| formula | space group | case | theory | remark | result | lab value |
|---|---|---|---|---|---|---|
| SnRhIrSc$_3$ | I4/mmm | - | SevenNet-0 (machine-learned potential) | - | formation energy -0.94 eV per atom | - |
| Bi$_6$Ca$_8$Sr (0001) | R$\bar{3}$ | film 14.5 angstroms in thickness | PBEsol | - | average distance from each atom to its closest neighbor 3.151 Å; geometric slab thickness excluding atomic radii 11.29 Å; shortest interatomic distance d$_{min}$ 3.065 Å | - |
| Ga$_5$Cu$_6$Hf$_3$ | C2/m | - | optPBE-vdW | - | electronic DOS in a window of about ±0.4 eV centered on the Fermi energy 0.416 states/eV per atom | - |
| Ag2HgGeS3Te | Cm | - | r2SCAN | doubtful: the gap is so narrow that the bands may be inverted | hole conductivity effective mass (directional harmonic mean) 0.712 m₀ | - |
| HfY$_4$N$_5$ (110) | I4/m | film 10.7 angstroms in thickness | r2SCAN+SOC | - | WF 1.83 eV | - |
| La4Pd3PtP2As2O4 | Fmm2 | - | r2SCAN | - | average distance from Pt to its 4 nearest neighbors 2.427 Å | - |
| Ba$_2$OTe | P4/nmm | - | LAK | - | computed maximum gap around the Fermi energy 2.228 eV; computed highest occupied to lowest unoccupied eigenvalue gap 2.228 eV | optical gap 3.0 eV (approximate value) |
| Fe7PtNi6 | P4/mmm | - | PBEsol | - | electronic DOS in a window of about ±0.4 eV centered on the Fermi energy 0.810 states/eV per atom; spin polarisation of the electronic states near the Fermi level -34.54 %; maximum local spin moment 2.650 μB | - |
| Ga$_2$ScLa | P4/mmm | neutral v$_{La}$, 32-atom host supercell, chemical potentials taken from the elemental phases | r2SCAN+SOC | doubtful: it includes the strain energy of another functional's geometry | E$_{form}$ 1.61 eV | - |
| Zn$_8$Pd$_4$La | C2/m | Ni$_{Zn}$ (14-fold site), 1-in-16 replacement | r2SCAN | - | substitution energy E$_{sub}$ 0.31 eV | - |
| CrSc$_6$Te$_2$ | P$\bar{6}$2m | I$_{Te}$, 1-in-6 replacement | PBEsol | - | electronic DOS in a window of about ±0.4 eV centered on the Fermi energy 0.817 states/eV per atom | - |
| HfFe$_2$F$_8$ (110) | I$\bar{4}$2m | film 10.4 angstroms in thickness | r2SCAN | - | surface energy 0.86 J m⁻² | - |